Calculated properties

| crystal | space group | system | method | remark | result |
|---|---|---|---|---|---|
| AuPt$_{2}$ | P-3m1, No. 164 | - | revTPSS | - | mass per unit volume 20.83 g/cm3; density of states at the Fermi level 1.21 per eV per atom |
| Ga$_{2}$Zn$_{3}$Cu$_{4}$ | R-3m, No. 166 | (11-20) facet | r2SCAN | - | surface energy 1.21 J/m² |
| SnGd$_{2}$Se$_{5}$ | Pbam, No. 55 | - | HSE06 | - | computed smallest direct gap 0.15 eV |
| Mo$_{12}$Sc$_{7}$PtO$_{48}$ | P1, No. 1 | - | r2SCAN | the magnetic order is undecided | largest local moment 0.49 μ_B; spontaneous magnetization 0.01 T; energetic preference for ferromagnetism over the lowest-lying alternative ordering 0.0 meV per magnetic atom |
| Au(SeO3)Br | P-1 | - | HSE06 with spin-orbit coupling | - | energy gap E$_{g}$ from the HSE06 hybrid functional with spin–orbit interaction 2.17 eV; VB-edge spin splitting Δ$_{v}$ from HSE06 0.000 meV; HSE06 linear spin-splitting constant α$_{VBM}$ 0.00 eV Å; Rashba contribution to the spin texture at the valence band edge (HSE06) 0.00 %; CB-edge spin splitting Δ$_{c}$ from HSE06 0.000 meV; HSE06 linear spin-splitting constant α$_{CBM}$ 0.00 eV Å |
| Fe$_{4}$Mn$_{2}$BaO$_{11}$ | Cc, No. 9 | (113) facet | r2SCAN+U | may be polar | surface energy 1.42 J/m² |
| AlGeO2 | R-3m | - | r2SCAN | - | volume per atom 10.8 A^3/atom |
| ScBaO$_{3}$ | Pm-3m, No. 221 | - | r2SCAN | - | largest local moment 0.34 μ_B; spontaneous magnetization 0.16 T; energetic preference for ferromagnetism over the lowest-lying alternative ordering 22 meV per magnetic atom |